{"formula": "CuAu2Zn", "sg": "P4mm", "xc": "r2SCAN-L", "density of states N(E) averaged over approximately EF ± 0.2 eV [states/eV per atom]": 0.266, "mean carrier speed at the Fermi energy [10⁵ m/s]": 11.56}
{"formula": "ZrTiSnS₆", "sg": "P3m1, trigonal", "xc": "rVV10", "mean atomic volume [Å³ per atom]": 22}
{"formula": "TiN", "sg": "P-6m2", "case": "on the lattice of MoN", "xc": "GGA-PBEsol", "magnetization M [μB/atom]": 0.3}
{"formula": "CsCaBr₃", "sg": "P4/mbm, tetragonal", "xc": "GGA-PBEsol", "E_form [eV atom⁻¹]": -2.1}
{"formula": "Cu3Au-type TiIr₃", "case": "-1% (001) biaxial strain", "xc": "r2SCAN meta-GGA", "lowest optical phonon frequency at Γ (imaginary shown as negative) [cm⁻¹]": 130.0}
{"formula": "CaIrCu", "sg": "Imma, orthorhombic", "case": "constrained to the CaIrPd lattice", "xc": "GGA-PBEsol", "resistivity ρ at 300 K [μΩ-cm]": 40}
{"formula": "Pt₃Sn₂Pb", "sg": "R32, rhombohedral", "xc": "HSE06 hybrid DFT", "E_form [eV atom⁻¹]": -0.6}
{"formula": "RbGaAsH", "sg": "P3m1", "xc": "PET-OMat-S (machine-learned potential)", "elastic stiffness constant C44 [GPa]": 18.26, "ν (Hill average)": 0.234, "vL (polycrystal) [km s⁻¹]": 3.703, "aggregate shear-wave velocity VS [km s⁻¹]": 2.183, "elastic Debye temperature θD [K]": 250.2}
{"formula": "BaPb₃Se₄", "sg": "Cmmm, orthorhombic", "xc": "GGA-PBEsol", "remark": "doubtful", "average high-frequency dielectric constant": 14.36, "zero-frequency electronic refractive index (directional average)": 3.789}
{"formula": "Mg₂RhAu₄", "sg": "I4/mmm, tetragonal", "xc": "HSEsol", "computed energy gap [eV]": 0.0}
{"formula": "Cr2Mn3Al", "sg": "P4/mmm", "xc": "GGA-PBEsol", "density of states N(E) averaged over approximately EF ± 0.2 eV [states/eV per atom]": 0.701, "isotropic shear modulus μ (Hill approximation) [GPa]": 137.8, "modulus of elasticity (Hill average) [GPa]": 349.7, "elastic stiffness constant C11 [GPa]": 465.4, "elastic stiffness constant C12 [GPa]": 161.0, "elastic stiffness constant C13 [GPa]": 149.5}
{"formula": "ZnTe", "sg": "P6422", "case": "-1.6% uniaxial strain along [1-100]", "lab value": "unstrained ZnTe (sphalerite, F-43m): band gap 2.25 eV (at Γ)", "xc": "HSEsol", "computed energy gap [eV]": 1.3}
{"formula": "Y3Au2Si", "sg": "P4/mmm", "xc": "PET-MAD-S 1.6 (machine-learned potential)", "mean atomic volume [Å³ per atom]": 23}
{"formula": "Cs₂NaZnF₆", "sg": "Fm-3m, cubic", "case": "P = 16 GPa", "xc": "HSEsol", "lowest optical phonon frequency at Γ (imaginary shown as negative) [cm⁻¹]": -553.6}
{"formula": "Ag₂Ga₂SeSTe₂", "sg": "C2, monoclinic", "case": "+1% (001) biaxial strain", "xc": "GW (G0W0@r2SCAN)", "computed energy gap [eV]": 1.4}
{"formula": "Zn₆TiO₈", "sg": "Fm-3m, cubic", "xc": "HSE06 hybrid DFT", "computed Eg (direct) [eV]": 3.131}